Computed values

DFT (LDA) gives polar orthorhombic (Pca21) Hf0.5Zr0.5O2 with N on 3.12% of the anion sites and compensating vacancies on 1.56% of the O sites ((111) film at -2% biaxial strain, one quasi-random Hf16Zr16O61N2 cell, uniform polarization reversal with oxygen crossing the cation planes, through Pbcm) (remark: the same calculation in r2SCAN+rVV10 missed its lab check; real films switch at far lower fields) a forward intrinsic coercive field (maximum-slope estimate from the switching path) of 18.7 MV/cm and an intrinsic coercive field from the maximum slope of the switching path, backward of 19.1 MV/cm.

r2SCAN with a full core hole predicts that an O atom (neighbours Ga at 1.85 Å (which has 4 O), Ga at 1.86 Å (4 O), Zn at 1.99 Å (4 O)) in amorphous gallium zinc oxide with an atomic Ga:Zn ratio of 2:1 (quenched sample no. 8, free of defects, convolved with a 1 eV broadening function, energies calibrated on the observed peak of ZnO) (remark: not checked against measurements; a learned potential made the glass) has an O K-edge XANES peak height (absolute cross section, peak 1 of 3) of 1.23 Mb, an oxygen K-edge photoabsorption cross section at peak 2 of 3 of 0.56 Mb and a σ_abs at the 3rd of 3 O K-edge peaks of 0.62 Mb.

HSE06 on r2SCAN geometries predicts that an O atom (neighbours Zn at 2.02 Å (which has 4 O), Ga at 2.07 Å (5 O), Zn at 2.10 Å (4 O), In at 2.21 Å (5 O); 3.83 Å from the defect) at an O vacancy (charge +2; the missing O was bonded to 4 Zn; nearest metals Zn at 2.0 Å, Zn at 2.1 Å, Zn at 2.1 Å, Zn at 2.3 Å and Ga at 3.3 Å) in amorphous mixed oxide of indium, gallium and zinc in the atomic proportions 5:1:6 (remark: such values missed their lab check; a learned potential made the glass) has an oxygen-17 quadrupolar coupling C_Q of -3.22 MHz and a quadrupolar asymmetry parameter ηQ of 0.60.

r2SCAN on HSE06 geometries predicts that N_{O}–Ge_{La} in hexagonal lanthanum(III) oxide [#164] (+3 charge state, spin-1/2, at the O site with 4 La neighbors at an average distance of 2.39 Å, near-C1 symmetry) has a total spin population on the Ge atoms of 0.00 electrons, a total spin population on the La atoms of 0.01 electrons, a total spin population on the N atoms of 0.62 electrons and a total spin population on the O atoms of 0.36 electrons.

TASK predicts that interstitial H near the interface of SiO2 on Si(001) (model 2) (1.4 Å into the Si from interface 1, bonded to 2 Si at charge +1, bonded to 1 Si at charge -1) (remark: one site in one model; shallow levels aren't counted; includes a wider rearrangement of the stack) has an energetically favored charge state with EF at the VBM of silicon of 1 e and a q(EF = EC), Si of -1 e.

DFT-r2SCAN predicts that N_{O}–Li_{Mg} in MgO (magnesia) [#225] (charge-state-specific ground-state geometry) (remark: not checked against measurements) has a transition level ε(3+/0) measured from the VBM of 0.27 eV, a pressure coefficient of the (+3/0) charge transition level with respect to the valence band edge of -28 meV/GPa and a d(EC − ET)/dp, +3/0 level of 89 meV/GPa.

DFT-r2SCAN predicts that a Ga atom (bonded to 4 O; to 5 O without the defect; 2.31 Å from the defect) at an O vacancy holding one H (charge -1; as H on metal; the missing O was bonded to 2 In and 2 Ga; nearest metals Ga at 1.6 Å, Ga at 1.7 Å, In at 2.5 Å, In at 2.9 Å and In at 3.5 Å) in amorphous mixed oxide of indium, gallium and zinc in the atomic proportions 3:2:1 (remark: such values missed their lab check; a learned potential made the glass; metals trap two of the electrons, and in HSE06 such forms are almost never as stable as charge +1; includes a lasting rearrangement of the glass) has a quadrupole interaction constant C_Q of the ⁷¹Ga nucleus of 22.7 MHz and a quadrupolar asymmetry parameter ηQ of 0.18.

DFT-PBEsol gives the band of the Si-O stretch of O bonded to Ru and Si (the higher in wavenumber of 2 such; one mode per cell) at the reacting site after the step O-H* + O-Ru(EtCp)* → (O)2Ru* + EtCpH (earlier: Ru(EtCp)(dmpd) binds at O-H and loses dmpd as Hdmpd; dmpd = 2,4-dimethylpentadienyl) on amorphous SiO2 with a surface OH density of 4.1 nm⁻² (computational cell 1.5 nm² in area) (remark: not checked against measurements; one small patch, and a learned potential made the glass; the product may have lower forms) an absolute IR intensity A per cell (E-field perpendicular to the surface) of 84 km/mol.